First-principles data

Crystal, Theory, (+/−) level depth [eV], Effective U [eV]
S point defect in the Al40Ga8N48 host, HSE (32% exact exchange) with Kumagai-Oba charge correction, 0.156, 0.141